Calculated properties

Calculations on F on O's site next to Y on Zr's site in monoclinic ZrO2 [P21/c] (charge +1, spin 1/2, on the O site with 3 Zr at a mean 2.09 Å, about C1 symmetry, nucleus: Zr with 7 O at 2.06 to 2.27 Å, 4.3 Å from the atom with the most spin) with r2SCAN on HSE06 geometries yield a quadrupolar coupling constant of ⁹¹Zr of -32.7 MHz and an atomic spin population (Voronoi partitioning) of -0.001 electrons.
With HSE, we obtain for an aluminum–nitrogen defect pair (Al_Si–N_O) in zircon-type ZrSiO4 (charge +3, spin 1/2, about C1 symmetry, nucleus: Zr with 8 O at 2.02 to 2.44 Å, 3.31 Å from the atom with the most spin) a quadrupolar coupling constant of ⁹¹Zr of -37.6 MHz, an electric field gradient asymmetry parameter of 0.54, an atomic spin population (Voronoi partitioning) of 0.016 electrons, an integrated s spin density inside the atomic PAW sphere of 0.002 electrons, a local p-channel spin population (PAW-sphere projection) of 0.002 electrons and a Nd↑ − Nd↓ in the atom's PAW sphere of 0.008 electrons.
Calculations on a silicon–silicon defect pair (Si_Hf–Si_Hf) in HfZrO4 [Pc, #7] (polar orthorhombic phase, Hf and Zr in alternate (001) planes, charge +1, spin 1/2, about C1 symmetry, nucleus: Zr with 7 O at 2.05 to 2.66 Å, 2.66 Å from the atom with the most spin) with r2SCAN on HSE06 geometries (remark: a lower, rearranged state exists) yield a quadrupolar coupling constant of ⁹¹Zr of -56.9 MHz and an atomic spin population (Voronoi partitioning) of -0.003 electrons.